{"formula": "KNaRu2O6", "sg": "C2/c", "xc": "DFT-r2SCAN", "remark": "not the ground state", "bulk modulus [GPa]": 22}
{"formula": "orthorhombic AuCu3Ni5", "sg": "Imm2", "xc": "MACE-MPA-0 (machine-learned potential)", "volume [Å³ per atom]": 12}
{"formula": "LaYbS3", "sg": "Cmcm", "case": "Ba substituting for La, 1 in 6", "xc": "TM", "density of states within about 0.4 eV of the Fermi level [states/eV per atom]": 0.337}
{"formula": "orthorhombic SnCuNb", "sg": "Pnma", "case": "(0 1 0) face, 7.8 Å film", "xc": "r²SCAN+SOC", "density of states within about 0.2 eV of the Fermi level [states/eV per atom]": 0.508}
{"formula": "tetragonal AgLaO", "sg": "P4/nmm", "xc": "DFT-HSE06", "remark": "doubtful: it includes the strain energy of another functional's geometry", "formation energy [eV per atom]": -2.1}
{"formula": "Cr3Si-type trimolybdenum silicide", "case": "Ni-for-Si substitution, 1 in 8", "xc": "DFT-r2SCAN", "density of states within about 0.4 eV of the Fermi level [states/eV per atom]": 0.470}
{"formula": "orthorhombic NbTi2Si6", "sg": "C222", "case": "neutral H interstitial defect, 36-atom cell", "xc": "MS-PBEl", "density of states within about 0.4 eV of the Fermi level [states/eV per atom]": 0.286}
{"formula": "tetragonal Al2Ni2Sc", "sg": "P4/nmm", "xc": "DFT-r2SCAN", "lattice constant a [Å]": 3.809, "lattice constant c [Å]": 10.33, "density [g/cm³]": 4.792, "mean distance to the nearest neighbour [Å]": 2.454, "shortest distance between two atoms [Å]": 2.318}